rev-vdW-DF2 predicts that the band of the scissor of CH2 bonded to C and three Mo (one mode per cell) at the reacting site before the step Et* + H* → C2H6 (earlier: C2H6 dissociates at a bond to H) on Mo(110) (clean) (1.1 nm² cell) (remark: such values missed their lab check in r2SCAN+rVV10) has a harmonic frequency of 1280 cm-1.
DD-RSH-CAM predicts that Sn-site Sc in SnZn2O4 [No. 91] (remark: less sure for a partly filled d or f shell; the host's gap may be too wide; this method missed its lab check) has a charge-state transition level (+1/-1) referenced to the VBM of 2.00 eV and a charge-state transition level (+1/-1) under the CBM of 2.77 eV.
r2SCAN on r2SCAN+rVV10 geometries gives an Al atom (in CH3AlCl; bonded to C and Cl, and to Ge of the surface) of reacted AlMe2Cl (split into CH3AlCl (on Ge and Si) and CH3 (on Si)) on adsorbate-free (100) surface of Si0.5Ge0.5 with p(2×2)-ordered tilted dimers (coverage 0.82 per nm²) (remark: one random arrangement of the alloy; other products may be lower) a Q_Bader of Al (ground state) of 2.04 e, a final-state partial charge on Al from Bader analysis, including the charge of the core hole of 1.33 e and a core-hole-induced increase in the adsorbate's Bader electron count (overestimates CT) of 1.27.
LAK ΔSCF on r2SCAN geometries predicts that the nearest metal to an H on metal at interstitial H (charge -1) in a-In–Ga–Zn–O with cation ratio In:Ga:Zn = 3:1:2 (remark: not checked against measurements; a learned potential made the glass; without the cell's charged background, about 0.2 eV higher per unit of positive charge; some sites aren't minima in HSE06; some sites include a lasting rearrangement of the glass; most sites probably have a lower form) has a mean shift in Ga 2p core-electron binding energy (ΔCEBE) across 5 sites where the atom is gallium, measured from that element's average in the defect-free film of -0.04 eV, a minimum Ga 2p core-level shift (CLS) across 5 Ga sites, referenced to the mean Ga binding energy in the defect-free film of -0.32 eV, a Ga 2p BE shift vs. the defect-free film's Ga mean (highest of 5 sites occupied by Ga) of 0.20 eV, a mean shift in Zn 2p core-electron binding energy (ΔCEBE) across 13 sites where the atom is zinc, measured from that element's average in the defect-free film of 0.04 eV, a minimum Zn 2p core-level shift (CLS) across 13 Zn sites, referenced to the mean Zn binding energy in the defect-free film of -0.37 eV and a Zn 2p BE shift vs. the defect-free film's Zn mean (highest of 13 sites occupied by Zn) of 0.54 eV.
harmonic transition-state theory on optB88-vdW//rev-vdW-DF2 gives the reaction Ru(chd)(CO)3* → Ru(CO)3* + chd* on Al-terminated RuAl(100) precovered with 22.3 Ru per nm² (1.61 nm² cell, chd: 1,3-cyclohexadiene) (remark: the same calculation in rev-vdW-DF2 missed its lab check on clean surfaces' barriers; the barrier may be too high, as the path starts above the reactants' lowest state; the program warned about an electronic state; the search may have missed a lower arrangement of the layer; may be too fast, as any rise to the separated fragments isn't counted) a base-10 logarithm of the reactive sticking coefficient at 300 °C of 0.0.
r2SCAN+rVV10 predicts that a shorted capacitor of polar (Pca21) Hf0.5Zr0.5O2 (001) between O-ended IrO2(100) electrodes (8 cation planes thick, ordered alloy, rutile IrO2 strained to fit the film, abrupt single-domain model, polarization counted from cubic fluorite, with 1/2 O added and 1/2 H added for each outermost cation at its top interface, polarized toward the top interface, at the interface that the polarization points away from) (remark: not checked against measurements; the film reconstructed here) has an areal density of contacts between hafnium in the film and oxygen in the electrode of 6.3 per nm², a d_min(Hf_film–O_electrode) of 2.21 angstrom, a mean interfacial bond length between film Hf and electrode O of 2.45 angstrom, an areal density of contacts between zirconium in the film and iridium in the electrode of 7.6 per nm², a d_min(Zr_film–Ir_electrode) of 2.95 angstrom and a mean interfacial bond length between film Zr and electrode Ir of 3.41 angstrom.
r2SCAN+rVV10 gives the band of the rock of CH3 bonded to N (mixed with the antisymmetric N-C stretch of CH3 bonded to N; the 4th highest in wavenumber of 4 such; one mode per cell) at the reacting site after the step O-SiMe3* + SiH(NMe2)3 → O-SiH(NMe2)2* + SiMe3(NMe2) (earlier: SiMe3(NMe2) binds at O-H and loses NMe2 as HNMe2) on α-cristobalite SiO2(101) with 4.9 single silanols per nm² (1.6 nm² cell) (remark: not checked against measurements; the product may have lower forms) an IR intensity per cell from the dynamic dipole normal to the surface of 4.4 km/mol.
r2SCAN gives an O atom (bonded to 1 Ga and 2 Zn; 2.97 Å from the defect) at an O vacancy holding two H (charge +2; as one H on metal and a hydroxyl; the missing O was bonded to 4 Zn; nearest metals Zn at 1.8 Å, Zn at 2.1 Å, Zn at 2.7 Å, Zn at 2.9 Å and Ga at 3.5 Å) in amorphous In-Ga-Zn oxide (In:Ga:Zn = 1:3:6) (remark: not checked against measurements; a learned potential made the glass; without the cell's charged background, about 0.2 eV higher per unit of positive charge; with the core hole its sign may differ) an initial-state chemical shift of the O 1s binding energy from its mean in the defect-free film of 0.22 eV and an O 1s binding energy shift in the initial-state approximation, relative to the same atom without the defect of 0.32 eV.